Calculated properties

the reaction SiN* → N* + Si* on Al-terminated θ-CuAl2(001)
functional: rev-vdW-DF2
remark: this method missed its lab check; the saddle has no imaginary mode on a rigid slab
activation barrier relative to the adsorbed reactant: 0.42 eV

the reaction RuO2* → RuO* + O* on Ru(0001) precovered with 5.9 I per nm², 1.02 nm² cell
functional: RPBE//rev-vdW-DF2
remark: the barrier may be too high, as the path starts above the reactants' lowest state
activation barrier relative to the adsorbed reactant: 0.46 eV
reverse reaction barrier with respect to separately adsorbed products: 1.00 eV
transition-state energy relative to that on the clean surface, both referenced to the gas phase: 1.40 eV

the reaction CCCCC* → CCCC* + C* on Si-terminated NiSi2(111)
functional: rev-vdW-DF2
remark: this method missed its lab check; the surface itself rearranges
activation barrier relative to the adsorbed reactant: 1.76 eV

the reaction AlH(acac)* → Al(acac)* + H* on Al/Sc-terminated Al3Sc(111), acac: acetylacetonate
functional: rev-vdW-DF2
remark: this method missed its lab check
activation barrier relative to the adsorbed reactant: 0.36 eV